DD-RSH-CAM run on Zn2SnSiAs4 (I-4), Sn-on-Zn antisite (Sn_Zn), 2a (0, 0, 0) finished: (2+/+) defect level above the top of the valence band = 1.28 eV, (2+/+) defect level below the bottom of the conduction band = 0.22 eV, (+/0) defect level above the top of the valence band = 1.33 eV, (+/0) defect level below the bottom of the conduction band = 0.17 eV
r2SCAN+rVV10 with HSE06 band edges run on PdSe2O5 (C2/c), Li interstitial defect (Li_i) (remark: further charges may be stable) finished: (+/0) defect level above the top of the valence band = 1.94 eV, (+/0) defect level below the bottom of the conduction band = 0.92 eV
hybrid DFT (HSE06) run on La2O2Te (I4/mmm), substitutional Mg on the La site (Mg_La) finished: (0/−) defect level above the top of the valence band = 0.02 eV, (0/−) defect level below the bottom of the conduction band = 2.76 eV
hybrid DFT (HSE06) run on In2TeO6 (P321), substitutional Sn on the In site (Sn_In), 3f position, fractional coordinates 0.71, 0, 0.5 finished: (+/0) defect level above the top of the valence band = 3.06 eV, (+/0) defect level below the bottom of the conduction band = 0.03 eV
hybrid DFT (HSE06) run on AgCuCdSnSe4 (I-4), substitutional Gd on the Cd site (Gd_Cd) (remark: 4f levels left out) finished: (+/0) defect level above the top of the valence band = 0.61 eV, (+/0) defect level below the bottom of the conduction band = 0.00 eV
hybrid DFT (HSE06) run on Ba3(VO)2(PO4)4 (P-1), vanadium self-interstitial (remark: further charges may be stable) finished: (5+/4+) defect level above the top of the valence band = 0.33 eV, (5+/4+) defect level below the bottom of the conduction band = 2.88 eV, (4+/3+) defect level above the top of the valence band = 0.99 eV, (4+/3+) defect level below the bottom of the conduction band = 2.23 eV, (3+/2+) defect level above the top of the valence band = 1.03 eV, (3+/2+) defect level below the bottom of the conduction band = 2.19 eV
DFT (r2SCAN) run on 4H-SiC (P6_3mc), substitutional F on the C site adjacent to substitutional vanadium on the Si site finished: (3+/2+) defect level above the top of the valence band = 0.14 eV, (2+/0) defect level above the top of the valence band = 1.12 eV, (0/−) defect level above the top of the valence band = 2.23 eV
hybrid DFT (HSE06) run on wurtz-stannite Ag2CdSiS4, Ag-on-Cd antisite (Ag_Cd) (remark: further charges may be stable) finished: (0/−) defect level above the top of the valence band = 0.18 eV, (0/−) defect level below the bottom of the conduction band = 2.03 eV
DFT (r2SCAN) run on Si, Mn interstitial defect (Mn_i) finished: (2+/+) defect level above the top of the valence band = 0.03 eV, (+/0) defect level above the top of the valence band = 0.47 eV [experimental value: Si (Fd-3m): defect level above the valence band = 0.27 eV (for Mn, double donor, interstitial Mn; activation energy, capture cross-section is temperature-dependent, DLTS), defect level above the valence band = 0.75 eV (for Mn, donor (0/+), interstitial)]
hybrid DFT (HSE06) run on Ag2GaAlO4 (P-3m1), Si on Ga's site finished: (+/0) defect level above the top of the valence band = 2.37 eV, (+/0) defect level below the bottom of the conduction band = 0.06 eV
hybrid DFT (HSE06) run on chromatite (CaCrO4), substitutional As on the Cr site (As_Cr) (remark: further charges may be stable) finished: (0/−) defect level above the top of the valence band = 1.18 eV, (0/−) defect level below the bottom of the conduction band = 2.52 eV
DD-RSH-CAM run on AgAlO2 (Pna21), interstitial H finished: (+/0) defect level above the top of the valence band = 3.82 eV, (+/0) defect level below the bottom of the conduction band = 0.07 eV